Ta diffusion along the Σ7 (21-30)[0001] symmetric tilt grain boundary in hcp Ru by RPBE (remark: the same calculation in r2SCAN missed its lab check; may depend on the cell's width) → diffusion barrier of the Ta_RuV_Ru pair along [0001] 2.18 eV, Ta interstitial(cy) migration barrier along [0001] 2.16 eV, Ta interstitial(cy) migration barrier along [4-510] 3.91 eV